Calculated properties

We ran DFT-HSE06 on monoclinic Y$_6$C$_3$Se$_2$S (space group C2/m) (remark: without LO-TO splitting) and found that its top optical phonon is 466 cm-1.

We ran DFT-r2SCAN on hexagonal BiAgEu (space group P6$_3$mc) (remark: without LO-TO splitting) and found that its top optical phonon is 123 cm-1.

When monoclinic InTlCs$_2$Cl$_4$ (space group P2/m) (keeping the Cs$_2$TlInBr$_4$ lattice) is calculated with DFT-r2SCAN (remark: without LO-TO splitting), the top optical phonon is 121 cm-1.

We ran DFT-PBEsol on tetragonal Al$_4$CuMo (space group I4/mmm) (remark: without LO-TO splitting) and found that its top optical phonon is 414 cm-1.